crystal, system, theory, remark, result
Cr + Xe system (two neutral atoms in free space), "lowest-energy state found, classical scattering from the repulsive branch, as a function of c.m. collision energy", scalar-relativistic Hartree-Fock, not checked against measurements, transport cross-section σtr at E = 100 eV 4.95 Å²; transport cross-section σtr at E = 300 eV 2.97 Å²; transport cross-section σtr at E = 1000 eV 1.52 Å²; transport cross-section σtr at E = 3000 eV 0.785 Å²
gaseous Ir(EtCp)(CO), name: carbonyl(ethylcyclopentadienyl)iridium, r²SCAN-D4//ωB97X-D3(BJ), not checked against measurements, vertical detachment energy of the anion 1.72 eV